RPBE gives Si migration along the hcp Ru (10-13)[1-210] symmetric tilt GB (remark: the same calculation in r2SCAN missed its lab check) a segregation energy relative to the most stable site in bulk Ru (negative = favourable) of -0.66 eV.